MgIn2SnO6 (#146) / HSEsol / volume 11.7 Å³/atom
AuAlSnTe4 (#74) / HSE06+D3 / magnetic moment 0.00 μB/atom